First-principles data

At the DFT (PBEsol) level, Ba₂LaTaO₆ (P2₁/c, No. 14) (+2.25% shear, axes [001] and [010]) (remark: doubtful) shows a direction-averaged hole mass mh (harmonic mean) of 1.502 mₑ.